DFT results

## isolated Mn adatom at a close-packed step edge of Pt(100)
DFT (PBEsol) results
remark: the same calculation in r2SCAN+rVV10 missed its lab check on barriers
hopping activation energy on the upper side of the step, on the terrace: 0.954 eV
activation energy for adatom hopping along the foot of the step: 0.650 eV
step-descent barrier by hopping, from the upper step edge: 1.056 eV
Schwoebel barrier for hopping over the step edge (descent saddle less terrace saddle): 0.237 eV
Eex for descent of the step (from the upper edge): 0.921 eV
Ehrlich–Schwoebel barrier for exchange (step-descent saddle energy minus terrace saddle energy): 0.102 eV